{"compound": "ScZrRuRh", "space_group": "P4mm", "method": "DFT (r2SCAN)", "resistivity times mean free path along worst axis [×10⁻¹⁶ Ω m²]": 33.1}